DFT results

| crystal | symmetry | functional | mean distance from the Sn site to its 7 nearest neighbours [Å] |
|---|---|---|---|
| ZrSn3O8 | No. 3 | DFT-PBE | 2.273 |